Computed values

compound & symmetry & functional & formation energy from the elements [eV per atom] \\
\hline
Sr2TeI2 & P-3m1, trigonal & r²SCAN+rVV10 & -1.97 \\